- Cs4Pa3O10 (space group I4/mmm), at 300 K: DFT (r2SCAN) cubic anharmonic force as a percentage of the harmonic force at classical thermal displacements 20, percent of heat-carrying phonon scattering due to four-phonon processes 6, tunnelling contribution as a percentage of thermal conductivity 8
- monoclinic cerium niobate, 300 K: r²SCAN+U cubic anharmonic force as a percentage of the harmonic force at classical thermal displacements 15, percent of heat-carrying phonon scattering due to four-phonon processes 15, tunnelling contribution as a percentage of thermal conductivity 14
- monoclinic cesium trivanadate (CsV$_3$O$_8$) (space group P2$_1$/m, #11), 600 K: DFT (r2SCAN) cubic anharmonic force as a percentage of the harmonic force at classical thermal displacements 21, percent of heat-carrying phonon scattering due to four-phonon processes 15, tunnelling contribution as a percentage of thermal conductivity 43
- β-lithium orthotantalate (space group C2/c, #15), 300 K: DFT (r2SCAN) cubic anharmonic force as a percentage of the harmonic force at classical thermal displacements 16, percent of heat-carrying phonon scattering due to four-phonon processes 7, tunnelling contribution as a percentage of thermal conductivity 23
- trigonal cadmium oxide (CdO) (space group P3m1, #156), 300 K: DFT (r2SCAN) cubic anharmonic force as a percentage of the harmonic force at classical thermal displacements 26, percent of heat-carrying phonon scattering due to four-phonon processes 18, tunnelling contribution as a percentage of thermal conductivity 4
- tetragonal Cu$_2$Ag$_2$O$_3$ (space group I4$_1$/amd, #141), 300 K: DFT (r2SCAN) cubic anharmonic force as a percentage of the harmonic force at classical thermal displacements 20, percent of heat-carrying phonon scattering due to four-phonon processes 14, tunnelling contribution as a percentage of thermal conductivity 8
- monoclinic HfGd$_2$O$_5$ (space group C2/c, #15), 600 K: DFT (r2SCAN) cubic anharmonic force as a percentage of the harmonic force at classical thermal displacements 21, percent of heat-carrying phonon scattering due to four-phonon processes 21, tunnelling contribution as a percentage of thermal conductivity 49
- monoclinic RhSrBaO$_3$ (space group C2/m, #12), 300 K: DFT (r2SCAN) cubic anharmonic force as a percentage of the harmonic force at classical thermal displacements 18, percent of heat-carrying phonon scattering due to four-phonon processes 6, tunnelling contribution as a percentage of thermal conductivity 4
- rhombohedral Hf$_3$CrSe$_8$ (space group R-3m, #166), 600 K: r²SCAN+rVV10 cubic anharmonic force as a percentage of the harmonic force at classical thermal displacements 26, percent of heat-carrying phonon scattering due to four-phonon processes 12, tunnelling contribution as a percentage of thermal conductivity 5
- stibivanite-2O (VSb$_2$O$_5$), 600 K: r²SCAN+U cubic anharmonic force as a percentage of the harmonic force at classical thermal displacements 22, percent of heat-carrying phonon scattering due to four-phonon processes 24, tunnelling contribution as a percentage of thermal conductivity 28
- Ti2Ni2AlSb (space group I-42d), at 300 K: DFT (r2SCAN) cubic anharmonic force as a percentage of the harmonic force at classical thermal displacements 13, percent of heat-carrying phonon scattering due to four-phonon processes 2, tunnelling contribution as a percentage of thermal conductivity 2
- orthorhombic CaB$_4$S$_7$ (space group Pmn2$_1$, #31), 300 K: DFT (r2SCAN) cubic anharmonic force as a percentage of the harmonic force at classical thermal displacements 13, percent of heat-carrying phonon scattering due to four-phonon processes 11, tunnelling contribution as a percentage of thermal conductivity 14
- hexagonal GaV$_2$C (space group P6$_3$/mmc, #194), 300 K: DFT (r2SCAN) cubic anharmonic force as a percentage of the harmonic force at classical thermal displacements 13, percent of heat-carrying phonon scattering due to four-phonon processes 7, tunnelling contribution as a percentage of thermal conductivity 0.00
- X1-erbium monosilicate, 300 K: DFT (r2SCAN) cubic anharmonic force as a percentage of the harmonic force at classical thermal displacements 13, percent of heat-carrying phonon scattering due to four-phonon processes 12, tunnelling contribution as a percentage of thermal conductivity 16
- monoclinic SrGeN$_2$ (space group C2/c, #15), 600 K: DFT (r2SCAN) cubic anharmonic force as a percentage of the harmonic force at classical thermal displacements 20, percent of heat-carrying phonon scattering due to four-phonon processes 23, tunnelling contribution as a percentage of thermal conductivity 31
- rhombohedral AlSiTe (space group R-3m, #166), 300 K: r²SCAN+rVV10 cubic anharmonic force as a percentage of the harmonic force at classical thermal displacements 16, percent of heat-carrying phonon scattering due to four-phonon processes 8, tunnelling contribution as a percentage of thermal conductivity 0.00